DFT results

interstitial H near the interface of pseudomorphic Si on Si0.75Ge0.25(001), 1.3 Å into Si, measured from interface 1, 2 Si bonds (q = +1), 1 Si bonds (q = -1) / HSE06 (remark: one site in one model; this method missed its lab check; includes rebonding) / ΔQ = (Σ m$_{i}$ ΔR_i²)^½ between charge states +1 and -1 5.0 amu^½ Å
wurtzite GaN co-doped with Zn (16.7% of cation sites) and Ti (16.7% of cation sites), no applied stress, one SQS realization with cell contents Ga$_{32}$Zn$_{8}$Ti$_{8}$N$_{48}$ / HSE06 (remark: not checked against measurements) / squared thickness-mode coupling factor k_t² 2.1 %
tetragonal P42/nmc ZrO$_{2}$ with Nb substituting 3.12% of the cation sites and N substituting 1.56% of the anion sites, no applied stress, one SQS realization with cell contents Zr$_{31}$NbO$_{63}$N / r2SCAN (remark: not checked against measurements) / smallest of the three pseudocubic lattice parameters 5.091 Å / intermediate pseudocubic lattice parameter 5.091 Å / pseudocubic long-axis length 5.230 Å
a-SiCN:H with 21 at.% H (modeled as Si$_{46}$N$_{32}$C$_{26}$H$_{28}$), reaction Si-H + NH3 → Si-NH2 + H2 of one molecule with one Si-H bond, for a single site chosen for its low-energy transition state, bond length 1.49 Å, the Si under attack bound to 1 H and 3 N and the departing H to 1 Si / transition-state theory on r2SCAN+rVV10 (remark: not checked against measurements; the glass is a bond-switching model; other bonds change too; the highest of 2 saddles; no tunnelling or back reaction) / log₁₀ A (pre-exponential factor A in s⁻¹, with zero-point correction, 25 °C) 13.4 / log₁₀ A (pre-exponential factor A in s⁻¹, with zero-point correction, 400 °C) 12.2 / log₁₀ A (pre-exponential factor A in s⁻¹, with zero-point correction, 900 °C) 11.8
CH$_{2}$C(O)CHCCH adsorbed on the Mo (110) facet / rev-vdW-DF2 (remark: this method missed its lab check) / reaction energy to form it from the gases CH$_{4}$, H$_{2}$O and H$_{2}$ 2.88 eV
bare TiN(100), reaction SiMe3(NMe2) → SiMe3* + NMe2* (SiMe3(NMe2) = (dimethylamino)trimethylsilane), 1.16 nm² cell / RPBE//r2SCAN+rVV10 (remark: not checked against measurements) / energy change of reaction from isolated reactants to adsorbed products 1.78 eV
Al$_{3}$Sc in Pm-3m, H interstitial migration, highest saddle point along the three-dimensional migration path, H adjacent to 2 Al and 1 Sc / r2SCAN / net Bader charge of hydrogen -1.02 e / H Bader volume 7.5 Å³
two-atom system of uncharged K and Bi in free space, lowest state identified, spin-unrestricted SCF / scalar-relativistic CCSD(T) (remark: unlike r2SCAN's) / N↑ − N↓ at 0.9 Å separation 0.00
freestanding Hf$_{0.5}$Zr$_{0.5}$O$_{2}$ membrane with (011) faces and 8 cation layers, derived from the polar oIII polymorph (Pca2_1), polar axis c, Hf and Zr in alternate planes, at -3% biaxial strain, with 1 × (OH⁻ added on the positive face and H⁺ added on the negative face) per 35 Å² cell / r2SCAN+rVV10 (remark: not checked against measurements) / effective coordination number (ECN) in cation layer 1, counting from the positively polarised face 5.6 / effective coordination number (ECN) in cation layer 2, counting from the positively polarised face 6.4 / effective coordination number (ECN) in cation layer 3, counting from the positively polarised face 6.8 / effective coordination number (ECN) in cation layer 4, counting from the positively polarised face 6.7 / effective coordination number (ECN) in cation layer 5, counting from the positively polarised face 6.7 / effective coordination number (ECN) in cation layer 6, counting from the positively polarised face 6.5
amorphous indium gallium oxide with an atomic In:Ga ratio of 1:1, Ga atom (bonded to 4 O; 2.88 Å from the defect) at interstitial H (charge +1; as a hydroxyl; nearest metals In at 2.6 Å, In at 2.7 Å, Ga at 2.8 Å, In at 2.8 Å and Ga at 2.9 Å) / r2SCAN (remark: not checked against measurements; a learned potential made the glass; without the cell's charged background, about 0.2 eV higher per unit of positive charge; with the core hole its sign may differ) / initial-state chemical shift of the Ga 1s binding energy from its mean in the defect-free film 0.40 eV / initial-state ΔBE(Ga 1s) vs. the same atom without the defect 0.15 eV
amorphous gallium zinc oxide with an atomic Ga:Zn ratio of 1:2, Zn atom (bonded to 4 O at 1.91 to 2.08 Å), quenched sample no. 1, free of defects / r2SCAN (remark: such values missed their lab check; a learned potential made the glass) / ⁶⁷Zn quadrupole coupling constant (C_Q) 16.1 MHz / quadrupolar asymmetry 0.12
Br⁻ production from gas-phase HBr by electron attachment with H atom loss / B2GP-PLYP-D3(BJ)//ωB97X-D3(BJ) (remark: not checked against measurements) / thermodynamic threshold energy at 0 K 0.32 eV
aqueous [CrF(H2O)5]⁺, octahedral, quintet / B3LYP-D4/C-PCM with no outer waters / highest harmonic vibrational frequency 3841 cm^-1
baddeleyite (ZrO$_{2}$), Cl interstitial (Cl$_{i}$) / G0W0 from r2SCAN + r2SCAN relaxation energies (remark: a lower state may be missing; an unsure finite-size correction; the host's gap may be too narrow; not converged with the cell's size; not checked against measurements) / charge-state transition level (3+/+) referenced to the VBM 1.27 eV
one Au atom on free-standing graphene with a trivacancy, where the atom settles on the sheet / r2SCAN+rVV10 / Au Bader charge 0.53 e / Au magnetic moment (Hirshfeld) 0.04 μB / M$_{tot}$ 1 μB / minimum Au–C distance 1.95 Å
InGaZnO$_{4}$ (amorphous), Ga atom (bonded to 4 O; 3.74 Å from the defect) at an O vacancy (charge +2; the missing O was bonded to 3 In and 1 Ga; nearest metals In at 2.2 Å, Ga at 2.2 Å, In at 2.4 Å, In at 2.9 Å and Zn at 3.5 Å) / LAK on r2SCAN geometries (remark: such values missed their lab check; a learned potential made the glass) / ⁷¹Ga quadrupole coupling constant (C_Q) 9.8 MHz